Calculated properties

Calculations on a 2D form of Sn2HfS6 in No. 12 (1 monolayer) with PBE+D3(BJ) yield an electron affinity of 5.56 eV.

Calculations on GeCr2SiTe6 in R3 with vdW-DF2 (remark: doubtful: it includes the strain energy of another functional's geometry) yield a ΔHf of -0.03 eV/atom.

Calculations on a (11-20) slab of TaSiC2 in No. 186 (6.4 Å thick layer) with PBE yield a VBM depth below vacuum of 4.21 eV.

Calculations on the point defect In_Au in A15 AuTi3 (1 out of 8) with PBEsol yield an average DOS within approximately ±0.4 eV of the Fermi level of 1.052 states/eV per atom.

Calculations on the neutral point defect Mo_i in ReO3-type MoO3 in No. 221 (32-atom host supercell, O-rich regime) with r²SCAN yield a ΔEf of 8.48 eV.

With PBEsol, we obtain for GaScY2N4 in No. 160 a me* of 0.29 m0.

With PBE, we obtain for a 2D form of Nb3Se2S4 in No. 1 (2-layer stack) a workfunction of 5.90 eV.

Calculations on a neutral Li-on-Pb antisite in Li3Pb in Fm-3m (32-atom cell, Pb-rich) with PBE yield a ΔEf of 1.51 eV.

Calculations on a (0001) slab of AlCo2Si2 in No. 164 (13.9 Å thick layer) with PBEsol yield a workfunction of 4.99 eV.

Calculations on a neutral Mo-on-W antisite in WMoTe4 in Pmma (24-atom cell) with rev-vdW-DF2 yield an average displacement of first-nearest-neighbor atoms away from the defect site of -0.003 Å and a largest host-atom relaxation distance of 0.004 Å.

Calculations on the point defect S_As in AlScAs2 in No. 166 (25% S-doped) with PBEsol yield an average DOS within approximately ±0.4 eV of the Fermi level of 0.375 states/eV per atom.

Calculations on Mg8Te3SSe4 in No. 166 with PET-OMAD-S (machine-learned potential) yield a Debye temperature from elastic constants of 342.9 K.

With LDA, we obtain for a 2D form of SnSb2Te4 in No. 166 (2-layer stack) a VBM depth below vacuum of 4.92 eV.

Calculations on Ge3Si2C3 in No. 156 with GFN1-xTB (tight binding) yield an average DOS within approximately ±0.4 eV of the Fermi level of 0.144 states/eV per atom.

Calculations on the (11-20) surface of Ge3Si in R3m (9.9 Å film, hydrogen-capped) with HSE06@PBE yield a calculated smallest valence-to-conduction band gap at the same k-point of 1.611 eV.

With MACE-MPA-0 (machine-learned potential), we obtain for AlIn2Cu3O6 in No. 12 a volume per atom of 12.9 Å^3/atom.